low-density a-InGaZnO4 model with ρ = 5.24 g·cm⁻³, O atom (bonded to 2 Ga and 1 Zn; 2.52 Å from the defect) at an O vacancy holding one H (charge -1; as H on metal; the missing O was bonded to 2 In and 1 Zn; nearest metals In at 1.6 Å, In at 1.8 Å, Zn at 2.2 Å, Zn at 2.6 Å and In at 3.4 Å) by LAK on r2SCAN geometries (remark: such values missed their lab check; a learned potential made the glass; metals trap two of the electrons, and in HSE06 such forms are almost never as stable as charge +1) -> ¹⁷O QCC (C_Q) 4.58 MHz
amorphous Al2O3 with 7.2 OH per 100 Å² of surface, tetrakis(dimethylamido)hafnium adsorbed on a full inhibitor layer of acetylacetone (enol) (bound by Hacac + OH* → C5H7O2* + H2O; 3.6 per nm²), A = 1.11 nm² per cell by transition-state theory on optB88-vdW//r2SCAN+rVV10 (remark: not checked against measurements; one patch of a glass that a learned potential made; the slab has a lower form; with estimated vibrations) -> log10 k_des (k_des in s⁻¹) for desorption of the intact molecule at 150 °C 12.5
hydroxylated monoclinic HfO2(-111), with 2.3 terminal OH and 2.3 bridging OH per nm², C atom (in C5HF6O2; bonded to 3 F and C; one of 2 alike) of reacted hexafluoroacetylacetone (enol) (split into C5HF6O2 (on Hf) and H (on O)), coverage 0.76 per nm² by HSE06 ΔSCF on r2SCAN+rVV10 geometries (remark: not checked against measurements; other products may be lower) -> ΔEB(C 1s) relative to the free Hhfac molecule's C bonded to 3 F and C (non-H neighbours at 1.32, 1.34, 1.35 and 1.54 Å) -1.19 eV
amorphous In-Ga-Zn-O (In:Ga:Zn = 1:1:4), 12 non-hydroxyl O atoms (those within 4 Å of the defect) at interstitial H (charge +1; as a hydroxyl; nearest metals Zn at 2.5 Å, Zn at 2.5 Å, In at 2.6 Å, Zn at 2.7 Å and In at 2.7 Å) by r²SCAN (remark: not checked against measurements; a learned potential made the glass; includes a lasting rearrangement of the glass; without the cell's charged background, about 0.2 eV higher per unit of positive charge) -> average initial-state O 1s core-level binding energy shift relative to the same atoms in the defect-free structure 0.06 eV
amorphous In-Ga-Zn oxide (In:Ga:Zn = 1:3:2), O atom (bonded to 1 In and 3 Zn; 2.68 Å from the defect) at an O vacancy holding one H (charge +1; as H on metal; the missing O was bonded to 1 Ga and 3 Zn; nearest metals Ga at 1.7 Å, Zn at 2.1 Å, Zn at 2.1 Å, Zn at 2.3 Å and Ga at 3.0 Å) by LAK on r2SCAN geometries (remark: such values missed their lab check; a learned potential made the glass; the sign means little, as η is near 1) -> ¹⁷O QCC (C_Q) -2.22 MHz
gaseous Cu(NMe2), name: (dimethylamido)copper by B2GP-PLYP-D3(BJ)//ωB97X-D3(BJ) (remark: not checked against measurements) -> first vertical ionization energy 7.08 eV, vertical EA 0.73 eV, adiabatic electron affinity (EA_a) 0.80 eV, VDE (anion) 0.91 eV
bare W(110), reaction Ru(tmm)(CO)3 → C7H5O3Ru* + H* (by C-H scission; Ru(tmm)(CO)3 = tricarbonyl(trimethylenemethane)ruthenium), 1.13 nm² cell by rev-vdW-DF2//r2SCAN+rVV10 (remark: r2SCAN+rVV10 missed its lab check on barriers; the adsorbed molecule has a nearly broken bond) -> barrier height measured from the adsorbed state 0.33 eV
N_O defect in a-Ga-Zn-O (Ga/Zn = 2/1), O site originally coordinated by two Ga at 1.81 and 1.88 Å and one Zn at 1.99 Å by HSE06 (remark: a learned potential made the glass; not checked against measurements, and a related check on crystals missed; a single hole may be bound too weakly; one site in one model) -> effective correlation energy U_eff 0.67 eV
Si(100)-(2×1) with 0.5 ML OH and 0.5 ML H (one of each on every dimer, OH all on one side of the row), band of the Si-O stretch of O bonded to Hf and Si (mixed with the Hf-O stretch of O bonded to Hf and Si; one mode per cell) at the reacting site after the step O-H* + HfCl4 → O-HfCl3* + HCl, in-plane cell area of 1.2 nm² by rev-vdW-DF2 (remark: the product may have lower forms) -> harm. freq. 926 cm^-1
gas-phase reaction LaEt3 → LaHEt2 + C2H4 by ωB97M(2)//PBE0-D3(BJ) (remark: not checked against measurements; the saddle lies below the separated products) -> HTS − H_reactants at 298 K, single step 83.3 kJ/mol
bare molybdenum(110), reaction Si(OH)(OtBu)3 → C12H27O4Si* + H* (by O-H scission; Si(OH)(OtBu)3 = tris(tert-butoxy)(hydroxy)silane), surface cell area 1.12 nm², p = 10 Pa by transition-state theory on rev-vdW-DF2//r2SCAN+rVV10 (remark: this method missed its lab check on sticking probabilities; crowded by its periodic images; with estimated vibrations) -> log10 of the reverse rate constant in s⁻¹ at 250 °C -5.0, log10 of the reaction probability per impingement at T = 250 °C 0.0
amorphous In-Zn mixed oxide with a molar In-to-Zn ratio of 1:5, Zn atom (bonded to 4 O at 1.91 to 2.12 Å), quenched, defect-free, sample ID 2 by LAK on r2SCAN geometries (remark: such values missed their lab check; a learned potential made the glass) -> ⁶⁷Zn quadrupole coupling C_Q (eQV_zz/h) 26.6 MHz
bare copper(111), reaction RuCpEt(CO)2 → Ru(C5H5)(CO)2* + Et* (RuCpEt(CO)2 = dicarbonyl(cyclopentadienyl)(ethyl)ruthenium), A = 0.88 nm² per cell by r2SCAN+rVV10 (remark: the saddle may be that of another motion) -> Bader charge of the reacting Cu atom at the transition state 0.11 e, Bader charge of the reacting Ru atom at the transition state 0.76 e, Bader charge of the reacting C atom at the transition state -0.23 e
AlMe2Cl adsorbed on Si0.5Ge0.5(100)-(2×1), with one H on each dimer atom, associative (non-dissociative) adsorption at 0.82 nm⁻² by rev-vdW-DF2//r2SCAN+rVV10 (remark: not checked against measurements; one random arrangement of the alloy; counts from the monomer, though the vapour can be largely dimers) -> binding energy to the surface (negative if bound) -0.60 eV
Cl_O defect in a-Ga-Zn-O (Ga/Zn = 1/1), O site originally coordinated by Ga (1.79 Å) and two Zn (1.90, 1.95 Å), EF at the CBM, referenced to ½Cl2 and ½O2 by DD-PBE0 (remark: a learned potential made the glass; not checked against measurements; one site in one model) -> formation energy in charge state +1 2.83 eV
dissociation of adsorbed CH3C into adsorbed CH2C and H on Rh(211) by rev-vdW-DF2 -> carbon-hydrogen distance in the activated complex (bond being broken) 1.60 Å, TS imaginary mode frequency with a frozen slab (absolute value) 887 cm^-1, Bader charge on the adsorbate in the transition state (net) -0.28 e, ΔE_ZPE‡ for the forward reaction -0.13 eV